Calculated properties

PBEsol run on amorphous SiO2 surface model (OH coverage = 4.1 nm⁻²), band of the antisymmetric C-H stretch of CH3 bonded to C (2 modes per cell) at the reacting site before the step O-H* + O-Si(nPr)Cl2* → (O)2Si(nPr)Cl* + HCl (earlier: Si(nPr)Cl3 binds at O-H and loses Cl as HCl), cell covering 1.5 square nanometres (remark: not checked against measurements; one small patch, and a learned potential made the glass) finished: infrared intensity (per cell, field normal to the surface) = 7.6 km/mol